Simulation summary

Compound	Space group	Case	Functional	Remark	Result
monoclinic SrLuAl4Ge4	P2/m	(001) biaxial strain, ε = +2.4%	PET-MAD-S 1.6 (machine-learned potential)	-	energy difference ΔE with respect to the unstrained lattice 9.569 meV/atom; mean in-plane stress σ∥ (positive = tensile) 2.887 GPa
monoclinic Sn4GeS3Te2	Cm	uniaxial [010] strain of +1.5%	PET-MAD-S 1.6 (machine-learned potential)	doubtful: it relaxed to a cell whose proportions differ from the given one's by over 8%	energy difference ΔE with respect to the unstrained lattice 0.887 meV/atom; uniaxial normal stress (compression negative) 0.672 GPa
ordered W0.5Mo0.5O3	-	freestanding sheet, -2.4% uniaxial strain along the shortest lattice vector	DFT-PBE	-	energy difference ΔE with respect to the unstrained lattice 5.265 meV/atom; 2D uniaxial stress σ (positive in tension) -3.565 N/m
wurtzite beryllium selenide	P63mc	(0001) biaxial strain, ε = +1.5%	MACE-MPA-0 (machine-learned potential)	-	energy difference ΔE with respect to the unstrained lattice 4.439 meV/atom; mean in-plane stress σ∥ (positive = tensile) 2.600 GPa
rutile (titanium(IV) oxide)	-	under +2.25% shear between [100] and [001]	rigid-ion Morse (force field)	-	energy difference ΔE with respect to the unstrained lattice 2.231 meV/atom; stress in shear 3.030 GPa
rhombohedral CoMnO3	R-3	uniaxial [0001] strain of -3%	PET-OMat-S (machine-learned potential)	-	energy difference ΔE with respect to the unstrained lattice 5.227 meV/atom; uniaxial normal stress (compression negative) -5.500 GPa
trigonal B3NP2	P3m1	uniaxial [11-20] strain of +1.5%	GFN1-xTB (tight binding)	-	energy difference ΔE with respect to the unstrained lattice 2.327 meV/atom; uniaxial normal stress (compression negative) 4.921 GPa
orthorhombic MgCd2Zn2Te5	Imm2	(001) biaxial strain, ε = -2%	PET-OMAD-S (machine-learned potential)	-	energy difference ΔE with respect to the unstrained lattice 3.683 meV/atom; mean in-plane stress σ∥ (positive = tensile) -0.959 GPa
rhombohedral Li2BiNbO6	R3	(0001) biaxial strain, ε = -1%	MACE-MPA-0 (machine-learned potential)	-	energy difference ΔE with respect to the unstrained lattice 1.396 meV/atom; mean in-plane stress σ∥ (positive = tensile) -1.951 GPa
tetragonal Pb4SnSe5	I4/mmm	(001) biaxial strain, ε = -1.2%	DFT-PBEsol	-	energy difference ΔE with respect to the unstrained lattice 3.992 meV/atom; mean in-plane stress σ∥ (positive = tensile) -1.926 GPa
Ti4PdPt3Sn4	P-43m	+2.25% shear strain between [110] and [001]	PET-MAD-S 1.6 (machine-learned potential)	-	energy difference ΔE with respect to the unstrained lattice 1.954 meV/atom; stress in shear 1.407 GPa
trigonal ordered GaTe0.5Se0.5	P3m1	uniaxial [11-20] strain of +0.8%	MACE-MPA-0+D3(BJ) (machine-learned potential)	-	energy difference ΔE with respect to the unstrained lattice 0.337 meV/atom; uniaxial normal stress (compression negative) 0.500 GPa
tetragonal hafnium(IV) silicate	I-4m2	(001) biaxial strain, ε = +0.75%	DFT (LDA)	-	energy difference ΔE with respect to the unstrained lattice 1.163 meV/atom; mean in-plane stress σ∥ (positive = tensile) 2.514 GPa
Cd3ZnS4	Pm	-0.5% biaxial strain in the (001) plane	Stillinger-Weber (force field)	-	energy difference ΔE with respect to the unstrained lattice 0.509 meV/atom; mean in-plane stress σ∥ (positive = tensile) -0.696 GPa
Ge5Si3	P3m1	+1.6% uniaxial strain along [1-100], other dimensions held	GFN1-xTB (tight binding)	-	energy difference ΔE with respect to the unstrained lattice 2.366 meV/atom; uniaxial normal stress (compression negative) 1.980 GPa
tetragonal In4Ga3AlN8	P-4	(001) biaxial strain, ε = +3%	MACE-MPA-0 (machine-learned potential)	-	energy difference ΔE with respect to the unstrained lattice 10.62 meV/atom; mean in-plane stress σ∥ (positive = tensile) 4.134 GPa
ordered MoS1.5Se0.5	-	freestanding sheet, +0.75% uniaxial strain along the shortest lattice vector	PET-OMat-S (machine-learned potential)	-	energy difference ΔE with respect to the unstrained lattice 0.563 meV/atom; 2D uniaxial stress σ (positive in tension) 0.801 N/m
trigonal ordered Cd0.5Zn0.5Te	P3m1	(0001) biaxial strain, ε = -1.6%	bond-order (force field)	-	energy difference ΔE with respect to the unstrained lattice 3.053 meV/atom; mean in-plane stress σ∥ (positive = tensile) -1.097 GPa
C15 Au2Na	-	uniaxial [110] strain of +1.5%	PET-OMAD-S (machine-learned potential)	-	energy difference ΔE with respect to the unstrained lattice 1.021 meV/atom; uniaxial normal stress (compression negative) 1.112 GPa
PbO	-	sheet, +0.5% uniaxial strain along a shortest lattice vector	DFT-PBEsol	-	energy difference ΔE with respect to the unstrained lattice 0.104 meV/atom; 2D uniaxial stress σ (positive in tension) 0.228 N/m
BiSbSeTe2	-	freestanding sheet, uniaxial Δa/a0 = +3% at fixed transverse dimensions, with a the shortest lattice vector	PET-OMat-S (machine-learned potential)	-	energy difference ΔE with respect to the unstrained lattice 4.773 meV/atom; 2D uniaxial stress σ (positive in tension) 1.523 N/m
monoclinic ordered Cd0.5Zn0.5O	Cm	uniaxial [010] strain of -0.5%	DFT-PBE	-	energy difference ΔE with respect to the unstrained lattice 0.104 meV/atom; uniaxial normal stress (compression negative) -0.402 GPa
rhombohedral HgCdSTe	R3m	(10-10) biaxial strain, ε = +0.75%	PET-OMAD-S (machine-learned potential)	-	energy difference ΔE with respect to the unstrained lattice 0.652 meV/atom; mean in-plane stress σ∥ (positive = tensile) 0.483 GPa
orthorhombic ordered W0.8Mo0.2	Fmmm	-1.5% equibiaxial strain in (100), other strain components zero	EAM (force field)	-	energy difference ΔE with respect to the unstrained lattice 16.33 meV/atom; mean in-plane stress σ∥ (positive = tensile) -11.32 GPa
tetragonal Li2PbGeS4	I-4	(001) biaxial strain, ε = -1%	SevenNet-0 (machine-learned potential)	-	energy difference ΔE with respect to the unstrained lattice 0.467 meV/atom; mean in-plane stress σ∥ (positive = tensile) -0.303 GPa
rhombohedral Zr3CN	R3c	(0001) biaxial strain, ε = +2.4%	PET-OMat-S (machine-learned potential)	-	energy difference ΔE with respect to the unstrained lattice 17.68 meV/atom; mean in-plane stress σ∥ (positive = tensile) 7.793 GPa
orthorhombic Si2GeO6	C222	(001) biaxial strain, ε = +0.8%	DFT-PBEsol	-	energy difference ΔE with respect to the unstrained lattice 0.552 meV/atom; mean in-plane stress σ∥ (positive = tensile) 0.920 GPa
zinc-blende ZnS	F-43m	-2.4% uniaxial strain along [110]	DFT-PBE	-	energy difference ΔE with respect to the unstrained lattice 3.359 meV/atom; uniaxial normal stress (compression negative) -2.220 GPa
monoclinic ordered Hf0.5Ti0.5O2	Pc	uniaxial [010] strain of +3.6%	MACE-MPA-0 (machine-learned potential)	-	energy difference ΔE with respect to the unstrained lattice 8.295 meV/atom; uniaxial normal stress (compression negative) 6.156 GPa
cubic ordered Mg0.75Cd0.25Te	P-43m	under +2.25% shear between [001] and [110]	DFT-PBE	-	energy difference ΔE with respect to the unstrained lattice 0.967 meV/atom; stress in shear 0.396 GPa
orthorhombic diniobium pentoxide	Pmmn	+2.4% equibiaxial strain in (001), other strain components zero	SevenNet-l3i5 (machine-learned potential)	-	energy difference ΔE with respect to the unstrained lattice 21.16 meV/atom; mean in-plane stress σ∥ (positive = tensile) 9.204 GPa
orthorhombic Pb3GeSn2	Imm2	under +3% shear between [100] and [010]	PET-OMAD-S (machine-learned potential)	-	energy difference ΔE with respect to the unstrained lattice 0.881 meV/atom; stress in shear 0.263 GPa